First-principles data

| Crystal | Space group | Method | Electron effective mass m_n* (density of states) [mₑ] | Effective density of states at the conduction band edge at 300 K [cm⁻³] | Spacing of the two lowest conduction bands in the spin channel of the CBM [eV] | m_h [mₑ] | Density of states effective mass of holes [mₑ] | Effective density of states at the valence band edge at 300 K [cm⁻³] |
|---|---|---|---|---|---|---|---|---|
| CaNb3O6 | No. 71 | r²SCAN | 2.5 | 1e+20 | 0.04 | 1.8 | 4.0 | 2e+20 |
| Li3CeBi2 | No. 164 | r²SCAN | 1.0 | 2.6e+19 | 0.00 | 0.60 | 1.9 | 6.7e+19 |